Simulation summary

At the r2SCAN meta-GGA level, BaMn2Ru4O11 [P6_3mc, no. 186] shows a net magnetization of 0.1 μB per atom.